PBEsol run on Ta2CrC3 (P-3m1), neutral Cr_Ta (site 1 of 3), 48-site supercell, all Δμ = 0 relative to the elemental phases (remark: doubtful) finished: defect formation energy = 1.84 eV
vdW-DF-cx run on ruthenium(III) iodide (RuI3) (P63/mcm), neutral I_Ru, 24-atom simulation cell, I-rich chemical potentials (remark: doubtful: it includes the strain energy of another functional's geometry) finished: defect formation energy = -1.16 eV
r2SCAN+D3(BJ) run on Ga7P4As3 (Cm), neutral V_Ga (site 6 of 7), 42-site supercell, all Δμ = 0 relative to the elemental phases (remark: doubtful: it includes the strain energy of another functional's geometry) finished: defect formation energy = 4.60 eV
r2SCAN run on Ge2O3, neutral V_Ge (3-fold site) in a sheet, 30-atom simulation cell, Ge-rich chemical potentials finished: defect formation energy = 3.55 eV
PBEsol run on W2MoCrN4 (P-6m2), neutral C_i, 32-site supercell, all Δμ = 0 relative to the elemental phases finished: defect formation energy = 4.15 eV
GAM run on Ti2NbGe2 (P4/mbm), neutral Ti vacancy, 40-atom cell, from the pure elements (remark: doubtful: it includes the strain energy of another functional's geometry) finished: defect formation energy = 4.12 eV
MACE-MPA-0 (machine-learned potential) run on Ti3Bi (C2), neutral Ti_i, 32-atom simulation cell, Ti-rich chemical potentials finished: defect formation energy = 1.18 eV
r2SCAN+SOC run on Au2Ag (Pnma), neutral V_Au (site 2 of 2), 24-atom simulation cell, Au-rich chemical potentials (remark: doubtful: it includes the strain energy of another functional's geometry) finished: defect formation energy = 0.74 eV
PBEsol run on ordered Ba0.25Ca0.75Pd2 (P3m1), neutral N_i, 36-site supercell, all Δμ = 0 relative to the elemental phases finished: defect formation energy = 0.49 eV
HSE06 run on Mg3Ag12Al (P4/mmm), neutral V_Mg (site 2 of 2), 32-site supercell, all Δμ = 0 relative to the elemental phases (remark: doubtful: it includes the strain energy of another functional's geometry) finished: defect formation energy = 1.35 eV
PBEsol run on Sc6AsP2Sb3 (C2/m), neutral V_Sb (site 1 of 2), 36-site supercell, all Δμ = 0 relative to the elemental phases finished: defect formation energy = 2.37 eV
WC run on In3Ga4As2Sb5 (P1), neutral As vacancy (next to 3 Ga and 1 In), 28-atom cell, from the pure elements (remark: doubtful: it includes the strain energy of another functional's geometry) finished: defect formation energy = 2.27 eV
optB88-vdW run on CaIr2In7 (I4/mmm), neutral V_Ir, 30-site supercell, all Δμ = 0 relative to the elemental phases (remark: doubtful: it includes the strain energy of another functional's geometry) finished: defect formation energy = 0.30 eV
mBEEF run on Ga3P2As (P63mc), neutral As vacancy, 36-atom cell, from the pure elements (remark: doubtful: it includes the strain energy of another functional's geometry) finished: defect formation energy = 3.49 eV
vdW-DF2 run on ScHf2Pt2 (P4/mbm), neutral Sc vacancy, 30-atom cell, from the pure elements (remark: doubtful: it includes the strain energy of another functional's geometry) finished: defect formation energy = 1.53 eV
HSE06 run on CaIr2Sn2 (P4/nmm), neutral Ir-on-Sn antisite (4-fold site), 30-atom cell, from the pure elements (remark: doubtful: it includes the strain energy of another functional's geometry) finished: defect formation energy = 1.54 eV
HSE06 run on Zr3Rh2AuAl3 (P-62m), neutral V_Al, 27-site supercell, all Δμ = 0 relative to the elemental phases (remark: doubtful: it includes the strain energy of another functional's geometry) finished: defect formation energy = 2.57 eV
PBEsol run on BaMg2AgGa (I4mm), neutral V_Ba, 25-site supercell, all Δμ = 0 relative to the elemental phases finished: defect formation energy = 2.86 eV
MACE-MPA-0 (machine-learned potential) run on Ca5MgGa2 (Fmmm), neutral Ga-on-Ca antisite (14-fold site), 32-atom cell, from the pure elements finished: defect formation energy = 0.04 eV
r2SCAN+rVV10 run on Co2HfCSi (Cmcm), neutral C interstitial, 30-atom cell, from the pure elements finished: defect formation energy = 2.53 eV
r2SCAN-L run on Sc2PtPd (P4/mmm), neutral Pd vacancy, 32-atom cell, from the pure elements (remark: doubtful: it includes the strain energy of another functional's geometry) finished: defect formation energy = 1.70 eV
MACE-MPA-0 (machine-learned potential) run on Pt3Cu2Al3 (P4mm), neutral H_i, 32-site supercell, all Δμ = 0 relative to the elemental phases finished: defect formation energy = 0.42 eV
BEEF-vdW run on Mg2BeCdS4 (R3m), neutral Mg_Be (site 1 of 2), 64-site supercell, all Δμ = 0 relative to the elemental phases (remark: doubtful: it includes the strain energy of another functional's geometry) finished: defect formation energy = -1.35 eV
PBEsol run on InGa6AsSb6 (Cm), neutral V_Ga (site 2 of 6), 42-site supercell, all Δμ = 0 relative to the elemental phases (remark: doubtful) finished: defect formation energy = 2.31 eV
PET-MAD-S 1.6 (machine-learned potential) run on SrAs (P-6m2), neutral He interstitial, 32-atom cell, As-rich finished: defect formation energy = 0.47 eV
PBEsol run on α-magnesium metal, neutral V_Mg, 36-site supercell, all Δμ = 0 relative to the elemental phases (remark: doubtful) finished: defect formation energy = 0.88 eV; vs measured: Mg (hcp, P63/mmc): vacancy formation energy 0.89 eV
HSE06 run on Cd4Zn3Te7 (Imm2), neutral Cu_i, 28-site supercell, all Δμ = 0 relative to the elemental phases (remark: doubtful: it includes the strain energy of another functional's geometry) finished: defect formation energy = 1.87 eV
HSE06 run on cryolite (trisodium hexafluoroaluminate), neutral V_F (site 1 of 3), 40-site supercell, all Δμ = 0 relative to the elemental phases (remark: doubtful: it includes the strain energy of another functional's geometry) finished: defect formation energy = 6.91 eV
PBEsol run on Ba3Ca3As2P4 (P-62m), neutral O interstitial, 36-atom cell, from the pure elements finished: defect formation energy = -3.40 eV
r2SCAN run on Yb5Ag3 (Fmmm), neutral N_i, 32-atom simulation cell, Yb-rich chemical potentials (remark: doubtful: it includes the strain energy of another functional's geometry) finished: defect formation energy = -2.48 eV
PBEsol run on Cs3TeO4F (P-43m), neutral V_Te, 36-site supercell, all Δμ = 0 relative to the elemental phases finished: defect formation energy = 10.80 eV
HSE06 run on AgRhF5 (C2/c), neutral F vacancy (site 2 of 3), 28-atom cell, from the pure elements (remark: doubtful: it includes the strain energy of another functional's geometry) finished: defect formation energy = 2.11 eV